With SevenNet-l3i5+D3(BJ) (machine-learned potential), we obtain for Bi2O3 (space group Fd-3m) a Voigt–Reuss–Hill shear modulus of 20.09 GPa, a Young's modulus (Voigt–Reuss–Hill average) of 52.07 GPa, a C11 of 63.07 GPa, a C12 of 32.16 GPa, a C44 of 23.95 GPa and a νH of 0.296. When Bi2O3 (β (tetragonal)) is measured, the Young's modulus is 90 GPa (490 nm film on fused quartz, (021) oriented, nanoindentation). With rigid-ion Morse (force field), we obtain for Ba2O6TiZr (space group Pmm2, #25) (remark: doubtful) a volume per atom of 14 Å³ per atom. With PET-MAD-S 1.6 (machine-learned potential), we obtain for GePt4Si3 (space group Pm, #6) (-0.5% uniaxial strain along [010]) an E_strain of 0.178 meV atom⁻¹ and a σ_uniaxial (tensile > 0) of -0.601 GPa. Calculations on AsGa2P (space group P-4m2, #115) (on the lattice of Al2PAs) with DFT-PBEsol yield a bulk elastic modulus of 72 GPa. With revPBE, we obtain for B2 PdCu (space group Pm-3m) (at 3 GPa) (remark: doubtful) a mean density of states in a window of roughly ±0.2 eV centred on EF of 0.653 states/eV per atom. With SevenNet-l3i5 (machine-learned potential), we obtain for MgZnGa4O8 (space group F-43m) a vL (polycrystal) of 6.884 km/s, a polycrystalline shear wave velocity of 3.599 km/s and a θD from the mean sound velocity of 542.4 K. With MACE-MPA-0 (machine-learned potential), we obtain for GeO6SiSn (space group P2, #3) (remark: without LO-TO splitting) a highest optical phonon frequency at Γ of 1029 cm-1. With DFT-PBEsol, we obtain for an ultrathin sheet of Mo2S3Se3Ti a mean density of states in a window of roughly ±0.2 eV centred on EF of 0.384 states/eV per atom. With GW (G0W0@PBE), we obtain for GeHfPt (space group F-43m, #216) (on the lattice of TiPtGe) a computed bandgap of 1.7 eV. Calculations on cubic perovskite BaO3Ti with WC yield an average electron effective mass of 0.60 m_e. As measured, BaO3Ti (phase not stated) has an electron mass of 10 m_e (smallest effective mass, slightly oxygen-deficient). Calculations on AuBi2PdSn6 (space group P2, #3) (+2.4% biaxial strain in the (100) plane) with DFT-PBEsol yield a unit-cell parameter a of 6.493 Å, a lattice parameter b of 6.715 Å, a cell parameter along the c axis of 6.846 Å, a mass density of 9.225 g/cc, a mean NN distance of 2.838 Å and a minimum distance from Pd to its nearest neighbors of 2.788 Å. Calculations on Co2Si2Zr (space group I4/mmm, #139) with DFT-PBEsol yield a volume per atom of 13 Å³ per atom. With PET-MAD-S 1.6 (machine-learned potential), we obtain for AlAsGa3In4N7 (space group Pm, #6) a bulk elastic modulus of 143 GPa. With MS2, we obtain for Al2Ga (space group Immm, #71) a mean density of states in a window of roughly ±0.2 eV centred on EF of 0.391 states/eV per atom and a Fermi-surface average of vF of 13.67 10⁵ m/s. Calculations on O5WZr (space group I4mm, #107) with LDA+U yield an average electron effective mass of 0.42 m_e. Calculations on Co4Mn3NaO12 (space group Im-3, #204) with PBE+U yield a computed lowest unoccupied minus highest occupied band energy on the Brillouin-zone sampling grid (can exceed the band gap, 0 if smaller than 0.1 eV) of 0.00 eV.